## Lu2Cu2S2TeSe (space group Cm)
HSE results
formation enthalpy: -1.38 eV/atom

## Cs2MgBrClI2 (space group Immm)
PET-MAD-S 1.6+D3(BJ) (machine-learned potential) results
atomic volume: 37.8 A^3/atom

## Na2TaNb5O16 (space group P1)
HSE06+BSE results
Eb (lowest direct exciton): 0.692 eV
spectral position of the lowest-energy bright exciton: 3.934 eV
refractive index at 589 nm including excitonic effects: 2.335

## V3Ag (space group Cmmm)
HSE12s results
remark: doubtful: it relaxed to a cell whose proportions differ from the given one's by over 8%
softest optical mode frequency at q = 0 (negative if unstable): 47.59 cm-1